intermetallic Fe₂CoNi₈ (space group C2/m) by DFT (PBEsol) → mean current spin polarization ⟨P⟩ (e-ph scattering only) 96 %, largest phonon-limited transport spin polarisation along any direction 97 %, unsigned mean current spin polarisation with phonon scattering alone 96 %, ρel-ph (T = 300 K, lowest-resistivity direction) 2.18 uOhm cm
ruthenium arsenide (RuAs₃) (space group Im3̄) by r2SCAN meta-GGA → B0 126 GPa
bismuth tin sulfide (Bi₂SnS₄) (space group Pnma) by Meep, on r²SCAN with the gap of HSE06 → WGP extinction ratio at 365 nm 45.7 dB, WGP transmittance at 365 nm 54 %
barium palladium arsenide (Ba₄PdAs₂) (space group Cc) by r²SCAN+rVV10 → ΔEf -1.1 eV per atom